compound	system	method	remark	stable charge from the valence band maximum to the conduction band minimum of Si₀.₅Ge₀.₅ [e]
Si dangling bond (backed by one Ge, one O and one Si) with added OH near the interface of HfO2/SiO2 on Si0.5Ge0.5(001) strained to Si	0.6 Å from interface 1 into the Si₀.₅Ge₀.₅, whose upper (001) face abuts SiO₂	r2SCAN	one site in one model; shallow levels aren't counted; a lower structure may be missing	0.00